Compound, Space group, Theory, Remark, Highest zone-center phonon [cm⁻¹]
C2 O1 Sc8, C2/m, SevenNet-0 (machine-learned potential), without LO-TO splitting, 560
CrFe2Rh, I4/mmm, PET-OMat-S (machine-learned potential), without LO-TO splitting, 242
Ca2 Rh1 Zn3, P63/mmc, MACE-MPA-0 (machine-learned potential), without LO-TO splitting, 195
AuRhO2, P63/mmc, DFT-PBEsol, without LO-TO splitting, 634
ordered Mg0.2Zn0.8Pt, P4/mmm, SevenNet-0 (machine-learned potential), without LO-TO splitting, 288
O7 Ti2 V2, C2/m, PET-OMat-S (machine-learned potential), without LO-TO splitting, 873
L12 Co3Pd, -, EAM (force field), without LO-TO splitting, 277
Ca2 Ga1 Pt2 Sn3, Cm, DFT-r2SCAN, without LO-TO splitting, 203
Cu2 Ni1 Sc3, Cmmm, MACE-MPA-0 (machine-learned potential), without LO-TO splitting, 186
HfRuPdGa, I-4m2, DFT-PBEsol, without LO-TO splitting, 196
C1 Si1 Zr2, Pmn21, PET-OMat-S (machine-learned potential), doubtful: it relaxed to a cell whose proportions differ from the given one's by over 8%; without LO-TO splitting, 541
Rh2Pd, I4/mmm, DFT-PBEsol, without LO-TO splitting, 226
Rb2MgClBr3, Immm, PET-OMAD-S (machine-learned potential), without LO-TO splitting, 267
Cd1 Cl6 In1 Ti1, P312, DFT-PBEsol, without LO-TO splitting, 294
Ca1 P1 S3, C2/m, DFT (LDA), without LO-TO splitting, 564
Fe5Sn, C2/m, DFT-PBEsol, without LO-TO splitting, 330
Ag2 Au1 Sn1, I-4m2, MACE-MPA-0 (machine-learned potential), without LO-TO splitting, 119
Pb6 Se5, C2/m, DFT-PBEsol, without LO-TO splitting, 144
Br1 Fr2 N2, C2/m, DFT-PBEsol, without LO-TO splitting, 1955
Ba1 Pt1 Sr1, F-43m, DFT-PBEsol, without LO-TO splitting, 114
AuGaSe2, I-42m, DFT-PBEsol, without LO-TO splitting, 250
N3 W1 Y1, C2/m, SevenNet-0 (machine-learned potential), doubtful: it relaxed to a cell whose proportions differ from the given one's by over 8%; without LO-TO splitting, 786
Ga3 Ni2 Rh1 Zr3, P-62m, DFT-PBEsol, without LO-TO splitting, 243
Au4 Hf1 V1, P4/mmm, DFT-PBEsol, without LO-TO splitting, 207
Cr1 Ga1 Se3, P21/m, rVV10, without LO-TO splitting, 270
ZrRu2Si2, I4/mmm, DFT-PBEsol, without LO-TO splitting, 493
Ca1 La1 Zn1, I4mm, DFT-PBEsol, without LO-TO splitting, 151
IrZn2Ge, P63/mmc, MACE-MPA-0 (machine-learned potential), without LO-TO splitting, 229
Mg3 Pt2 Rh1, P-3m1, SevenNet-0 (machine-learned potential), without LO-TO splitting, 284
HfCu2Si2, I4/mmm, DFT-PBEsol, without LO-TO splitting, 542
TaWGe, P-62m, DFT-PBEsol, without LO-TO splitting, 313
C5 Ta2 Ti4, C2/m, PET-OMAD-S (machine-learned potential), without LO-TO splitting, 802